Formula, Space group, System, Method, Result
CaMg3Al8, P3m1, "Ga substituting for Al (site 4 of 4), 1 in 24", r²SCAN+SOC, electronic density of states near the Fermi level (within about 0.4 eV) 0.407 states/eV per atom
Fe2Si, P-3m1, "Sn_Si, 1 in every 12 substituted", PBEsol, electronic density of states near the Fermi level (within about 0.4 eV) 0.714 states/eV per atom; spin polarization near the Fermi level 20.74 %; total spin moment per cell 24.26 μB; largest atomic spin magnetic moment 2.557 μB